[r2SCAN on HSE06 geometries] hexagonal GeO₂, Hf-for-Ge substitution, charge +1, spin 1/2, about C1 symmetry, nucleus: O with 2 Ge at 1.75 Å, 2.91 Å from the atom with the most spin (remark: in a test radical the isotropic part was over 25% off the all-electron value): isotropic hyperfine interaction with the oxygen-17 nucleus = -10.7 MHz, anisotropic part b of the ¹⁷O hyperfine interaction (A∥ = a_iso + 2b) = -7.39 MHz